| formula | case | method | remark | thermochemical threshold at 0 K [eV] |
|---|---|---|---|---|
| gas-phase dissociative electron attachment e⁻ + PtMe → Pt + CH3⁻ | - | r2SCAN-D4//ωB97X-D3(BJ) | not checked against measurements; a ground state's spin is unsure | 3.10 |
| gas-phase ion-pair formation e⁻ + GaMe2 → GaMe⁺ + CH3⁻ + e⁻ | - | r2SCAN-D4//ωB97X-D3(BJ) | not checked against measurements | 9.28 |
| electron-impact fragmentation of CoH(CO)₃ gas into the anion CoH(CO)₂⁻ and the cation CO⁺ | - | CCSD(T)//ωB97X-D3(BJ) | not checked against measurements; some of this molecule's thresholds have a large triples correction; spin-contaminated | 14.41 |
| dissociative attachment of a free electron to NbO(OH) (gas phase, products Nb(OH)⁻ and O) | - | PBE0-D3(BJ)//ωB97X-D3(BJ) | not checked against measurements | 6.70 |
| the gas-phase dissociative ionization e⁻ + Al(EtCp)Me → Al(EtCp)⁺ + CH3 + 2 e⁻ | - | ωB97M-V//ωB97X-D3(BJ) | not checked against measurements | 8.46 |
| the gas-phase dissociative electron attachment e⁻ + TaO(NH2) → TaO + NH2⁻ | - | r2SCAN-D4//ωB97X-D3(BJ) | not checked against measurements | 3.58 |
| gas-phase ion-pair dissociation e⁻ + MoCl₂(CO) → MoCl(CO)⁺ + Cl⁻ + e⁻ | - | r2SCAN-D4//ωB97X-D3(BJ) | not checked against measurements; a ground state's spin is unsure | 8.19 |
| the gas-phase dissociative electron attachment e⁻ + Mo(acac) → Mo⁻ + acac | acac: acetylacetonato | ωB97M-V//ωB97X-D3(BJ) | not checked against measurements; a ground state's spin is unsure | 2.52 |
| the gas-phase dissociative electron attachment e⁻ + InH2(NH3) → InH2⁻ + NH3 | - | ωB97M-V//ωB97X-D3(BJ) | not checked against measurements | -0.78 |
| gas-phase ion-pair formation e⁻ + Ru(allyl)I → Ru(allyl)⁺ + I⁻ + e⁻ | - | r2SCAN-D4//ωB97X-D3(BJ) | not checked against measurements | 6.72 |
| process SiCl₂(OH)(g) + e⁻ → SiCl(OH)(g) + Cl⁺(g) + 2e⁻ | - | ωB97M-V//ωB97X-D3(BJ) | not checked against measurements | 15.55 |
| gas-phase electron-impact dissociative ionization e + Fe(CO)₃(OH₂) → Fe(CO)₂(OH₂)⁺ + CO + 2e | - | PBE0-D3(BJ)//ωB97X-D3(BJ) | not checked against measurements | 7.50 |